DFT results

rev-vdW-DF2 run on Ru(CH3C(CH2)C(CH2)CH2)(CO)3 adsorbed on Ru/Si-terminated CsCl-type RuSi(110) finished: shortest bond from adsorbate Ru to surface Si = 2.43 Å, shortest bond from adsorbate Ru to surface Ru = 2.87 Å, shortest bond from adsorbate C to surface Ru = 2.08 Å, longest Ru-C bond length within the adsorbate = 2.49 Å, longest C-C bond length within the adsorbate = 1.53 Å, longest C-O bond length within the adsorbate = 1.18 Å
rev-vdW-DF2 run on Ru(acac)(CO)2 adsorbed on Ru(0001) precovered with 15.7 Si per nm², 1.59 nm² cell, acac: acetylacetonate (remark: the search may have missed a lower arrangement of the layer) finished: shortest bond from adsorbate Ru to surface Si = 2.38 Å, shortest bond from adsorbate O to surface Si = 1.68 Å, longest C-C bond length within the adsorbate = 1.50 Å, Ru-O bond length within the adsorbate = 2.28 Å, longest C-O bond length within the adsorbate = 1.35 Å, Ru-C bond length within the adsorbate = 1.91 Å